DFT-PBEsol run on Ge in Fd-3m, ordered alloy with In on 1 of 16 Ge sites, neutral Ge15In cell of symmetry F-43m, in shear on (111) along [11-2], other stresses relaxed finished: true (Cauchy) shear stress when sheared by 1.4% = 0.36 GPa, true (Cauchy) shear stress when sheared by 3.5% = 0.94 GPa, true (Cauchy) shear stress when sheared by 7% = 1.83 GPa, true (Cauchy) shear stress when sheared by 10.5% = 2.67 GPa, true (Cauchy) shear stress when sheared by 14% = 3.33 GPa, true (Cauchy) shear stress when sheared by 17.5% = 3.83 GPa
DD-r2SCAN run on hafnium zirconium oxide (HfZrO4) in Pc, substitutional W impurity at the Hf site paired with a H interstitial (W_Hf–H_i), overall spin moment 1 μB when the defect charge is +2, 2 μB when it is +1, metastable arrangement when it is +2 (remark: the pair isn't bound at some charges; the host also self-traps holes; from an extrapolated curve; such barriers missed their lab check, and real ones can be far lower) finished: classical hole capture barrier at charge +1 from the configuration coordinate diagram = 1.58 eV
DFT-r2SCAN run on 2H-AlN, substitutional C impurity at the N site paired with a substitutional Ga impurity at the Al site (C_N–Ga_Al), lowest-energy configuration for each charge state (remark: not checked against measurements) finished: relaxation volume ΔV_rel of the 0 charge state = 5.5 Å3, slope of the defect formation energy versus biaxial strain in the (001) plane (tensile positive) for charge state 0 = -154 meV/%, strain derivative of the defect formation energy for uniaxial stress along [100] (tensile strain positive), charge state 0, minimum over defect orientations = -63 meV/%, strain sensitivity of the defect formation energy under [100] uniaxial tensile stress, signed maximum over orientations (q = 0) = -51 meV/%
r2SCAN+rVV10 run on amorphous Si3N4 terminated with 4.3 F atoms and 4.3 NH groups per nm², etch step (*N)2SiF2 + ClF3(g) → (*N)SiF3 + *N(ClF2) (ClF3 breaking the Si-N back bond; once the site has reacted with 1 HF), at the silicon atom that originally has 1.58 and 1.58 Å Si-F bonds and 1.72 and 1.74 Å Si-N bonds, losing the 1.72 Å bond, 1.16 nm² per cell (remark: one patch of a glass that a learned potential made; one site of one small amorphous model; the surface is metastable, as it has a lower form) finished: Si-F distance at the transition state (a bond that the reaction forms) = 2.50 Å, N-Cl distance at the transition state (a bond that the reaction forms) = 3.11 Å, fluorine–chlorine separation in the transition state for the bond that breaks = 2.11 Å, silicon–nitrogen separation in the transition state for the bond that breaks = 1.74 Å
r2SCAN on r2SCAN+rVV10 geometries run on bare Co(0001) slab, surface Co atom (bonded to 9 Co, and to O of the adsorbate; 0.1 Å above the adsorbate-free surface's top heavy atom; one of 2 alike) beside intact adsorbed EtCOOH, θ = 1.19 nm⁻² finished: Bader atomic charge q(Co) in the electronic ground state = 0.12 e, Bader charge of Co with the core hole (hole charge included) = 0.01 e, on-site spin magnetic moment μs of Co (ground state, no core hole) = 1.90 μB, spin moment on the cobalt atom in the core-hole final state = 0.55 μB
optB88-vdW//rev-vdW-DF2 run on dissociation CH3CH2OH* → CH3CH2O* + H* on the Mo(110) surface precovered with 1.1 toluene molecules per nm², A = 1.75 nm² (remark: the same calculation in rev-vdW-DF2 missed its lab check on clean surfaces' barriers; the clean surface's cell may differ in width) finished: transition-state destabilisation relative to the clean surface, both energies referenced to the gas (positive = less stable) = 0.04 eV
RPBE on r2SCAN geometries run on zirconium nitride (ZrN) in Fm-3m, Sb diffusion via vacancies, N-site species + V_N pair, chemical-potential range cut off by elemental precipitation or spontaneous vacancies, stability against other compounds not imposed (remark: the same calculation in r2SCAN missed its lab check; diffusion in real samples may be far faster) finished: Q with thermal equilibrium vacancies (Zr-rich limit) = 2.66 eV, Q with thermal equilibrium vacancies (N-rich limit) = 4.64 eV
r2SCAN-D4//ωB97X-D3(BJ) run on reaction of SnHCl3 with H2 to form SnH2Cl2 and HCl in the gas phase finished: heat of reaction ΔH at 298 K = 72.2 kJ mol⁻¹
HSE06-D3(BJ)//r2SCAN+rVV10 run on H/Ge(111), neutral Se atom on Ge's site, surface supercell of 1.25 nm² (remark: r2SCAN+rVV10 missed its lab check; includes a rearrangement of the surface) finished: energy of the substituent in layer 2 relative to layer 8 (negative if favourable) = -0.74 eV, E_seg, L8 → L3 (negative if favorable) = 0.07 eV
DLPNO-CCSD(T)/CBS//B3LYP-D4 plus ωB97M-V/SMD solvation run on HF attack on SiH3-Br with Si–Br cleavage in water, 3 extra explicit H2O, [etchant] = 1 M, associative pathway (remark: this method missed its lab check; no saddle was found, so a constrained structure stands in for it) finished: free energy of the second transition state (Si–Br bond breaking) relative to the isolated reactants at 25 °C = 2.0 kJ mol⁻¹
DFT-HSE06 run on substitutional N on an O site near the amorphous SiO2/amorphous InGaZnO4 interface, 2.5 Å from interface 1 in a-InGaZnO4, coordinated by 1 Ga, 1 In and 1 Zn (remark: one site in one model; a metastable level; the glass itself may hold the carrier; a nearby site is lower; a lower state of another sort isn't counted; includes a wider rearrangement of the stack; not converged with the cell's size; an unsure charge correction; this method missed its lab check; includes rebonding) finished: total mass-weighted displacement, +4/+3 = 27.8 amu^½ Å
harmonic transition-state theory on RPBE//rev-vdW-DF2 run on the reaction Rh(EtCp)(cod)* → Rh(cod)* + (EtCp)* on Rh(111) precovered with 1.3 (EtCp) per nm², 1.57 nm² cell, cod: 1,5-cyclooctadiene (remark: the path may rise further; only an estimate, as no saddle converged; may be too fast, as any rise to the separated fragments isn't counted; the reactant is unbound in this method, so this means little) finished: base-10 logarithm of the forward reaction rate constant in s⁻¹ at 200 °C = -2.3, base-10 logarithm of the forward reaction rate constant in s⁻¹ at 300 °C = 0.3, base-10 logarithm of the forward reaction rate constant in s⁻¹ at 400 °C = 2.1
RPBE//r2SCAN+rVV10 run on amorphous ZrF4, reaction ZrI3* + F* + HI(g) → ZrI4* + HF(g) at a top Zr atom (originally bonded to 6 F), 1.39 nm² cell (remark: not checked against measurements; one site of one small amorphous model) finished: energy change on ligand uptake = -1.15 eV
r2SCAN-D4/SMD//B3LYP-D4 with no outer waters run on aqueous conversion of [Bi(NO3)2(H2O)4]⁺ (distorted dodecahedral, singlet, ligand bound by 4 O) to [Bi(NO3)2(H2O)6]⁺ (dodecahedral, singlet, ligand bound by 2 O), balanced by liquid water; ligand, in any protonation state: nitrate (remark: not checked against measurements) finished: standard Gibbs free energy change at 25 °C = 6.5 kJ mol⁻¹
DFT-r2SCAN run on O vacancy near the interface of SiO2 on a Si0.5Ge0.5(001) layer strained to the Si lattice, 5.7 Å into the amorphous SiO2 from interface 1, total charge +1, reaction: Si-H-Si → Si-Si + H on a nearby anion (remark: one path at one site in one model; the products have a lower arrangement; only H's modes are counted; not checked against measurements) finished: zero-point energy correction to the forward activation energy, with hydrogen = -0.057 eV, ZPE correction to the forward barrier (D) = -0.040 eV, ZPE(transition state) − ZPE(final state) for hydrogen = -0.154 eV, zero-point vibrational energy correction to the reverse activation barrier, deuterium isotope = -0.109 eV, ZPE correction to the reaction energy (H) = 0.097 eV, zero-point energy correction to the reaction energy, with deuterium = 0.069 eV
LC-ωPBE-D3(BJ)/SMD//B3LYP-D4 run on the aqueous cleavage of the Si-O bond of Si-OH at a corner of the cage Si4O6, whose other corners bear H (a cluster model of SiO2) by water (helped by H3PO4), 3 further explicit waters, etchant at 1 mol/L, associative path (remark: this method missed its lab check; in ωB97M-V/SMD it lies below a neighboring minimum, so is no barrier from that side) finished: free energy of the third transition state (2 hydrogen transfers) relative to the isolated reactants at 25 °C = 43.2 kJ mol⁻¹
r2SCAN+rVV10 run on hydroxylated α-cristobalite SiO2(101) (single silanols, 4.9 OH/nm²), band of the rock of CH2 bonded to C and N (mixed with the rock of CH2 bonded to two C; the highest in wavenumber of 4 such; one mode per cell) at the reacting site after the step O-H* + SiMe3(NC4H8) → O-SiMe2(NC4H8)* + CH4, simulation cell of 1.6 nm² (remark: not checked against measurements; the product may have lower forms) finished: integrated IR absorption intensity per cell, polarised along the surface normal = 2.2 km/mol
r2SCAN on r2SCAN+rVV10 geometries run on bare Ru(0001), surface Ru atom (bonded to 9 Ru, and to 2 C of the adsorbate; 0.1 Å above the adsorbate-free surface's top heavy atom) beside intact adsorbed CoCp2, coverage 0.99 per nm² (remark: may be in another magnetic state) finished: Bader atomic charge q(Ru) in the electronic ground state = 0.02 e, Bader charge of Ru with the core hole (hole charge included) = -0.24 e
HSE06 on r2SCAN geometries run on gallium zinc oxide (amorphous, 2 Ga per 1 Zn), O atom (bonded to 2 Ga and 1 Zn at 1.79 to 1.94 Å), melt-quench model no. 8, without defects (remark: such values missed their lab check; a learned potential made the glass) finished: electric quadrupole coupling constant C_Q of the O-17 nucleus = 5.29 MHz
RPBE on r2SCAN+rVV10 geometries run on zero-bias MIM junction of FE HfO2(111) (Pca2_1) with Ru(0001) on both sides, 6 cation planes thick, hcp Ru strained to fit the film, abrupt single-domain model, polarization counted from cubic fluorite, with 1/2 N added for each outermost cation at its top interface, polarized toward the top interface (remark: not checked against measurements) finished: change in conduction band offset at the top electrode relative to the stoichiometric interface = 0.19 eV
transition-state theory with Eckart tunneling on PBE0-D3(BJ)//ωB97X-D3(BJ) run on reaction of WBr3I2 with HI to form WBr2I3 and HBr in the gas phase (remark: the same calculation in ωB97M-V missed its lab check on rates; strong spin-orbit coupling is left out) finished: decadic logarithm of the reaction rate constant in cm³ per molecule per second at 100 °C in the high-pressure limit = -14.8, decadic logarithm of the reaction rate constant in cm³ per molecule per second at 200 °C in the high-pressure limit = -14.6, decadic logarithm of the reaction rate constant in cm³ per molecule per second at 300 °C in the high-pressure limit = -14.5, decadic logarithm of the reaction rate constant in cm³ per molecule per second at 400 °C in the high-pressure limit = -14.3
optB88-vdW//rev-vdW-DF2 run on MoCl4(ads) on Mo3Si(110) (Si-term., 7.4 CH3/nm² preadsorbed), A = 1.35 nm² (remark: the same calculation in rev-vdW-DF2 missed its lab check on clean surfaces; it may split as it lands; the layer has a lower arrangement that the search missed; it binds differently on the clean surface) finished: change in adsorption energy relative to the clean surface (positive = weaker binding) = 2.72 eV
r2SCAN+rVV10 run on clean (-111)-oriented monoclinic ZrO2 surface, O atom (bonded to C and Si, and to Zr of the surface) of intact adsorbed SiMe3(OMe), θ = 0.75 nm⁻² (remark: at best metastable, as a reacted form is lower) finished: bonded O–C distance = 1.45 Å, bonded O–Si distance = 1.70 Å, adsorbate–substrate bond distance d(O–Zr) = 2.38 Å, vertical position with respect to the top non-H surface atom prior to adsorption = 1.3 Å
PBEsol ΔSCF on r2SCAN+rVV10 geometries run on α-Al2O3 (0001) (hydroxylated, bridging OH: 15.3 nm⁻²), C atom (in a molecule with no bond to the surface; bonded to 3 C and Pt) of intact adsorbed Pt(MeCp)Me3, θ = 0.73 nm⁻² (remark: not checked against measurements) finished: core-level C 1s binding-energy shift (relative to C bonded to 3 C and Pt in gaseous Pt(MeCp)Me3) = -0.87 eV